First-principles data

| Compound | Space group | Case | Method | Remark | Total energy with respect to the Cmc21-ordered phase [meV atom⁻¹] |
|---|---|---|---|---|---|
| Ba1 Ca1 Hg1 P2 | P1, No. 1 | P1-type order, 64% pairs of dissimilar atoms | LDA | doubtful: it includes the strain energy of another functional's geometry | 83.68 |
| NaSnBr₃ | P1, #1 | - | r2SCAN+rVV10 | doubtful: it includes the strain energy of another functional's geometry | -5.478 |